DFT results

At the PBEsol+DMFT level, Fe5CoPd2Ni2 [P4/mmm] (-1% biaxial strain in the (001) plane) shows a largest lasting moment of a d shell in the paramagnet of 2.576 μB and a largest instantaneous moment of a d shell of 2.783 μB.
At the PBEsol+D3 level, Al5Sb3Te3 [Pmm2] shows a mean electron mass of 0.20 electron masses.
According to DFT-HSE06, stannite-type silver zinc tin sulfide (at 1.5 GPa) has a calculated smallest direct gap of 1.476 eV.
At the r²SCAN-L level, MnFe2PtNi2 [C2/m] shows a net moment of 1.7 μB per atom.
At the PET-MAD-S 1.6 (machine-learned potential) level, SnSc2Se2Te2 [Imm2] shows a volume of 28 Å³ per atom.
According to DFT-r2SCAN, IrCu11 [P-62m] (-1.5% biaxial strain in the (11-20) plane) has a volume of 12 Å³ per atom.
According to DFT-r2SCAN, RbNiF6 [R-3m] has a volume of 14 Å³ per atom.
According to rev-vdW-DF2, C3FN [P21/m] (at 3 GPa) has a calculated smallest direct gap of 4.150 eV.
At the DFT-r2SCAN level, BaBe2CdB2O6F2 [P-3] (on the lattice of BaBe2ZnB2O6F2) shows a calculated smallest direct gap of 5.819 eV.
According to DFT-PBEsol, ZrNb3Pt8 [Immm] has an elastic Debye temperature of 284.3 K.
At the PET-OMat-S (machine-learned potential) level, Ga6AlN2As5 [Cm] shows a shear modulus (Hill average) of 43.81 GPa, a Young's modulus (Hill average) of 110.1 GPa, a Poisson's ratio (Hill average) of 0.256, a longitudinal speed of sound in a polycrystal of 5.106 km/s, a transverse speed of sound in a polycrystal of 2.923 km/s and an elastic Debye temperature of 358.5 K.
According to DFT-PBEsol, FePtNi14 [Amm2] (-0.75% biaxial strain in the (100) plane) has a volume of 11 Å³ per atom.